Simulation summary

Crystal; Case; Method; Remark; NQCC C_Q for ¹⁷O [MHz]
InGaZnO4 (amorphous, low density, 5.53 g/cm³); "O atom (bonded to 2 In, 1 Ga and 1 Zn; 3.88 Å from the defect) at an O vacancy holding one H (charge +1; as H on metal; the missing O was bonded to 2 In and 1 Ga; nearest metals Ga at 2.0 Å, In at 2.1 Å, In at 2.7 Å, Ga at 3.0 Å and Zn at 3.3 Å)"; LAK on r2SCAN geometries; "such values missed their lab check; a learned potential made the glass"; 2.33